Simulation summary

conversion of the ring species cyclo[C(CHCH3)CHCHCHCH]* to cyclo[C(CHCH2)CHCHCHCH]* with release of H* onto Al/Co-terminated CoAl(110) by harmonic transition-state theory on optB88-vdW//rev-vdW-DF2 (remark: the same calculation in rev-vdW-DF2 missed its lab check on barriers) → log10(kf/s⁻¹) at 200 °C 9.3, log10(kf/s⁻¹) at 300 °C 9.8, log10(kf/s⁻¹) at 400 °C 10.2, log10 of the backward rate constant in site⁻¹ s⁻¹ at 300 °C and unit coverages 5.3, log10 of the reaction probability per incident gas molecule at 300 °C 0.0
NiAl (#221), antiphase domain boundary on (110), R = 1/2[1-11], after in-plane sliding away from the ideal structure by DFT-r2SCAN (remark: this method missed its lab check) → fault energy per unit area 550 mJ/m²
Si30C10O55H30 supercell representing OSG (SiCOH) with 1 terminal methyl per 3 Si, one He atom, lowest-energy site in one cell, centered 2.74 Å from the nearest atom of the pristine glass, shortest contact He–H 2.76 Å by rev-vdW-DF2 on r2SCAN+rVV10 geometries (remark: not checked against measurements; the glass is a bond-switching model) → gas insertion energy E_ins (w.r.t. the free gas, negative for binding) -0.05 eV
amorphous La2Hf2O7 with one added Cu atom, charge q = +1, average of all cells by HSE06 on r2SCAN geometries (remark: not checked against measurements; a learned potential made the glass) → energy barrier to migrate 10 Å from the most stable site 1.67 eV
baddeleyite-type HfO2, Na_{Hf} defect, total magnetization (μB): 2 for q = +1, 1 for q = 0 by DD-r2SCAN (remark: the same atoms are lower as another defect; such values missed their lab check) → E_rel (q = 0, from the q = +1 geometry) 1.61 eV
β-Si3N4(0001) with mixed OH/NH termination (6.0 and 6.0 groups per nm², respectively), reaction O-H* + Ru(acac)3 → O-Ru(acac)2* + Hacac (Ru(acac)3 = tris(acetylacetonato)ruthenium), lateral cell area: 1.50 nm² by r2SCAN+rVV10 (remark: the slab has a lower form) → length of the new Ru-O bond in the product 1.95 angstrom
outward migration of nitrogen at Rh(110), N areal density 1.6 nm⁻², from the energetically preferred site 2.15–4.3 Å below the surface to that in the top 2.15 Å by rev-vdW-DF2 + harmonic transition-state theory (remark: run without spin, though it may be magnetic) → common logarithm of the first-order rate constant (s⁻¹) at 200 °C 0.2, common logarithm of the first-order rate constant (s⁻¹) at 300 °C 2.4, common logarithm of the first-order rate constant (s⁻¹) at 400 °C 3.9
amorphous InGaZnO4 quenched at 3 K/ps, O atom (bonded to 1 In, 1 Ga and 1 Zn; to 1 In, 2 Ga and 1 Zn without the defect; 2.59 Å from the defect) at interstitial H (charge -1; as a hydroxyl; nearest metals Ga at 2.4 Å, Ga at 2.4 Å, Zn at 2.5 Å, In at 3.1 Å and In at 3.2 Å) by DFT-r2SCAN (remark: such values missed their lab check; a learned potential made the glass; metals trap two of the electrons, and in HSE06 such forms are almost never as stable as charge +1; includes a lasting rearrangement of the glass) → ¹⁷O C_Q 4.81 MHz, electric field gradient asymmetry parameter 0.61
CF2(ads) on Ir(211) by RPBE//rev-vdW-DF2 (remark: the same calculation in rev-vdW-DF2 missed its lab check) → formation energy E_f with respect to gaseous HF, CH4 and H2 1.96 eV
Co-for-Al substitution at the Σ5 (310)[001] symmetric tilt grain boundary in RuAl of CsCl type, solute concentration at the boundary of 1 atom/0.84 nm² by RPBE (remark: not checked against measurements; the host has moments that may be an artifact) → Rice-Wang change in cleavage work per impurity atom (negative when embrittling), impurity at its minimum-energy site on either cleaved surface 0.28 eV
cyclic CH2CH2CHCHCH adsorbed on the Co(0001) surface by RPBE//rev-vdW-DF2 (remark: the same calculation in rev-vdW-DF2 missed its lab check) → formation energy relative to CH4(g) and H2(g) 6.12 eV
B in place of one Al atom in the top plane of the Al-terminated θ-CuAl2(001) surface, B relaxes off the site by RPBE on rescaled rev-vdW-DF2 geometries (remark: the same calculation in rev-vdW-DF2 missed its lab check on pure metals; reference state: run without spin, though it may be magnetic) → E_seg (vs. equivalent site 4.7 Å deep, negative when this site is preferred) -0.64 eV
free pair of neutral chlorine and bismuth atoms, lowest-energy electronic state found by scalar-relativistic r2SCAN → E_HOMO at R = 2.2 Å -5.13 eV
substitutional S atom in the top layer of Cu(110) by r2SCAN+rVV10 on rescaled rev-vdW-DF2 geometries (remark: the same calculation in rev-vdW-DF2 missed its lab check on pure metals; metastable, as the impurity lies lower away from the site) → E_f(S_Cu) referenced to H2S(g) − H2(g) and solid Cu -1.33 eV, E_seg (vs. equivalent site 3.7 Å deep, negative when this site is preferred) -2.10 eV
O monovacancy next to 2 Al substituted for 2 Hf near the interface of amorphous In2O3 capped with amorphous HfO2, 1.0 Å from interface 1 on the amorphous HfO2 side by DFT-HSE06 (remark: one site in one model; shallow levels aren't counted) → thermodynamically stable charge state with EF at the valence band maximum of amorphous In2O3 2 e, stable charge state at the CBM of amorphous In2O3 0.00 e
gas-phase dissociation Rh(acac)(C4H6) → Rh(C4H6) + acac, acac: acetylacetonato, ligand: butadiene by r2SCAN-D4//ωB97X-D3(BJ) (remark: not checked against measurements) → 0 K bond dissociation energy 4.55 eV
free pair of neutral lutetium and thallium atoms, lowest electronic state found, head-on collision, vs. center-of-mass energy by scalar-relativistic CCSD(T) (remark: not checked against measurements; lacks spin-orbit coupling, which matters here) → r_min at 1 eV 2.242 angstrom, r_min at 3 eV 2.098 angstrom, r_min at 10 eV 1.849 angstrom, r_min at 30 eV 1.575 angstrom, r_min at 100 eV 1.270 angstrom
180° polarization domain wall on (10-10) in wurtzite-structure Ga0.667In0.333N, IDB* boundary (zigzag), random-alloy model with 216 sites, one configuration only by LDA on r2SCAN+rVV10 geometries (remark: not checked against measurements) → domain wall formation energy (DWE) 291 mJ/m², average barrier to domain-wall displacement by one step with the wall constrained to stay planar 552 mJ/m²
wet-etch step in which aqueous F⁻ breaks the Si-Ge bond of the SiGe cluster model SiH2(OH)-GeH3, 3 additional explicit H₂O, etchant at 1 mol L⁻¹, associative reaction path by PBE0-D3(BJ)/SMD//B3LYP-D4 (remark: this method missed its lab check; rough, as its top isn't a saddle; ωB97M-V's barriers for Ge and SiGe are far above those from measured etch rates) → Gibbs free energy of activation ΔG‡ at 25 °C for the greatest climb from the reactants or any previously reached minimum 47.6 kJ/mol, log10 of the Eyring rate constant per bond (s⁻¹) at 25 °C and 1 M etchant 4.5
Cl-terminated Ge(100)-(2×1), one Cl per dimer atom, etch step (*Ge)GeCl3 → *GeCl + GeCl2(g) (GeCl2 leaving; once the site has reacted with 2 HCl), lateral cell area of 1.28 nm² by RPBE//r2SCAN+rVV10 (remark: not checked against measurements; includes the strain of a crowded layer) → ΔE_rxn before desorption of the products -0.58 eV
dried amorphous SiO2, with strained, exposed Si and 1.4 free OH per nm², surface Si atom (bonded to 3 O, and to O of the adsorbate; 1.1 Å below the adsorbate-free surface's top heavy atom) beside reacted CF3COOH (split into C2F3O2 (on Si) and H (on O)), coverage 0.69 per nm² by HSE06 ΔSCF on r2SCAN+rVV10 geometries (remark: its lab check passed, but had no case like this; one small patch, and a learned potential made the glass; the surface is metastable, as it has a lower form; other products may be lower) → binding energy Eb of the silicon 2p3/2 level with respect to the vacuum level of the surface without adsorbates (calibrated to one measured line) 109.87 eV, ΔBE(Si 2p3/2) vs. the substrate peak 1.02 eV
O vacancy binding two H atoms in amorphous In-Zn-O (In:Zn = 1:5) by DFT-r2SCAN (remark: a learned potential made the glass; not checked against measurements; the RPA puts such levels lower in energy) → standard deviation of the (+2/0) charge transition level over sites 0.14 eV, standard deviation over sites of the transition level ε(+2/0), including any exothermic hop at each charge 0.12 eV
KGa (#62), r2SCAN-relaxed structure, b < c < a by r2SCAN + SOC + Boltzmann transport with a constant mean free path (remark: not checked against measurements) → transverse orbital magnetoresistance ratio averaged over three axes for field times mean free path of 100 T nm 7.8 %, transverse orbital magnetoresistance ratio averaged over three axes for field times mean free path of 1000 T nm 120 %, longitudinal orbital magnetoresistance Δρ/ρ at Bℓ = 100 T nm, averaged over three axes 3.9 %, longitudinal orbital magnetoresistance Δρ/ρ at Bℓ = 1000 T nm, averaged over three axes 33 %
an isolated pair of neutral Fe and Hg atoms, lowest electronic state found, head-on collision, by centre-of-mass energy by scalar-relativistic MP2 (remark: not checked against measurements) → r_min at 300 eV 0.881 angstrom
Ag on Sn's site in free-standing monolayer SnO by DFT-HSE06 → stable charge state at midgap Fermi level -1 e, highest accessible stable charge state q 1 e, lowest accessible stable charge state q -1 e
formation of the GeBr2⁺/Cl⁻ ion pair in electron collisions with free GeClBr2 molecules by B2GP-PLYP-D3(BJ)//ωB97X-D3(BJ) (remark: not checked against measurements) → thermochemical reaction threshold ΔE(0 K) 8.08 eV
the aqueous cleavage of the B-N bond of B(OH)2-NHB(NH2)2 (a cluster model of boron nitride) by water, 3 further explicit waters, in pure water, associative path by LC-ωPBE-D3(BJ)/SMD//B3LYP-D4 (remark: this method missed its lab check; the change with temperature is unreliable) → log10 of the reaction rate per bond in 1/s from the Eyring equation for pure water at 80 °C -0.8, log10 of the reaction rate per bond in 1/s from the Eyring equation for pure water at 160 °C -0.1
4H polytype of SiC (P6₃mc) with indium substituted for 6.25% of its carbon atoms (3.0×10²¹ dopants per cm³), ordered array of neutral impurities on hexagonal (h) sites, 4 nearest-neighbor Si, pure host's r2SCAN lattice, local symmetry 3m, spin-orbit coupling neglected by TASK on r2SCAN geometries (remark: not checked against measurements; another form is close in energy, and other methods may prefer it) → calculated mean energy of the third-lowest majority-spin impurity band in the gap (above the valence band edge) 2.65 eV, calculated bottom of the third-lowest majority-spin impurity band in the gap (above the valence band edge) 2.13 eV, calculated top of the third-lowest majority-spin impurity band in the gap (above the valence band edge) 3.46 eV, filling of the third-lowest majority-spin impurity band in the gap 56 %, share on In of the third-lowest majority-spin impurity band in the gap 31 %, share on In's neighbors of the third-lowest majority-spin impurity band in the gap 26 %
loss of one I atom from adsorbed Al(C2H5)3I to the surface, forming Al(C2H5)3* and I*, on Al-terminated Al3Ta(110) by r2SCAN+rVV10//rev-vdW-DF2 (remark: this method puts whole depositions too far uphill) → reaction energy at infinite separation of the adsorbed species -0.61 eV
Si–H bond-breaking reaction of SiHF2-H with water in the aqueous phase, associative reaction in pure water with 3 more waters included explicitly by ωB97M-V/SMD//B3LYP-D4 (remark: this method missed its lab check; the change with temperature is unreliable) → Gibbs free energy of activation ΔG‡ at 80 °C for the greatest climb from the reactants or any previously reached minimum 74.3 kJ/mol, log10 of the reaction rate per bond in 1/s from the Eyring equation for pure water at 80 °C 1.9, Gibbs free energy of activation ΔG‡ at 160 °C for the greatest climb from the reactants or any previously reached minimum 86.1 kJ/mol, log10 of the reaction rate per bond in 1/s from the Eyring equation for pure water at 160 °C 2.6
splitting of surface-bound Si2H6 into 2 surface-bound SiH3 fragments on molybdenum(110) with a pre-existing fluorine coverage of 10.7 atoms per nm², simulation cell of 1.12 nm² in the surface plane by harmonic transition-state theory on r2SCAN+rVV10//rev-vdW-DF2 (remark: the same calculation in rev-vdW-DF2 missed its lab check on clean surfaces' barriers; the layer rearranges into a higher form than its reference, and a lower one may exist; an adsorbed state may be short-lived; it may split as it lands; the layer has a lower arrangement that the search missed; only an estimate, as no saddle converged; further bonds break past the saddle) → log10(kf/s⁻¹) at 200 °C 11.3, log10(kf/s⁻¹) at 300 °C 11.2, log10(kf/s⁻¹) at 400 °C 11.2
an isolated pair of neutral I and Os atoms, lowest electronic state found, relative to the separate atoms by scalar-relativistic CCSD(T) (remark: not checked against measurements; lacks spin-orbit coupling, which matters here) → interaction energy at a separation of 1.2 Å 137.8 eV, interaction energy at a separation of 1.3 Å 90.13 eV, interaction energy at a separation of 1.4 Å 58.35 eV, interaction energy at a separation of 1.5 Å 37.30 eV, interaction energy at a separation of 1.6 Å 23.50 eV, interaction energy at a separation of 1.8 Å 7.890 eV